DFT results

| formula | space group | case | functional | remark | energy relative to the Cm order with 58% unlike pairs [meV/atom] |
|---|---|---|---|---|---|
| NaLi3PtO4 | P1 | Cm ordering, 38% unlike pairs | r²SCAN | - | 63.02 |
| ordered Hg0.5Zn0.5Se | Cm | - | PET-OMAD-S (machine-learned potential) | - | 17.47 |
| Ga2Al2BAs5 | P1 | P1 ordering, 63% unlike pairs | GFN1-xTB (tight binding) | doubtful: it includes the strain energy of another functional's geometry | -0.511 |